Calculated properties

Formula & Space group & Method & DOS near E$_F$ (about ±0.2 eV) [states/eV per atom] & Average electron speed at the Fermi level [10⁵ m/s] \\
\hline
CaLaAlSn & Amm2, #38 & AM05 & 0.606 & 2.956 \\